With r2SCAN meta-GGA, we obtain for a Si dangling bond (backed by three Si) with added H near the interface of SiO2 on Si0.75Ge0.25(001) strained to Si (Si0.75Ge0.25 side of interface 2, d = 0.8 Å) (remark: one site in one model; this method missed its lab check) a d(Si-H), q = 0 of 1.481 angstrom, a harmonic Si-H stretch wavenumber, charge state 0 of 2235 1/cm, an anharmonically corrected Si-H stretching frequency, q = 0 of 2171 1/cm, a harmonic Si–deuterium stretch wavenumber, q = 0 of 1608 1/cm and an anharmonic Si-D stretch wavenumber at charge state 0 of 1575 1/cm.